formula & space group & case & method & mean distance to the nearest neighbour [Å] & shortest distance from N to its first shell of neighbours [Å] & longest distance from N to its first shell of neighbours [Å] \\
\hline
Hf$_2$Ti$_2$CN$_3$ & Pmm2, #25 & +1.8% shear, axes [010] and [001] & DFT-PBE & 2.185 & 2.133 & 2.292 \\